1. fluorite CaF2, interstitial palladium (Pd_i): HSE06 hybrid DFT shortest Pd–F bond length, q = +3 2.16 angstrom, shortest Pd–F bond length, q = +2 2.18 angstrom, shortest Pd–F bond length, q = +1 2.20 angstrom, shortest Pd–Ca bond length, q = -2 2.52 angstrom